Computed values

Q: What does DFT (r2SCAN) give for CdNiSi2O6 [C2/c] (remark: doubtful: it includes the strain energy of another functional's geometry)?
A: The enthalpy of formation is -2.34 eV atom⁻¹.

Q: What does optB86b-vdW give for GePbCSn [Pmm2] (remark: doubtful: it includes the strain energy of another functional's geometry)?
A: The enthalpy of formation is 0.80 eV atom⁻¹.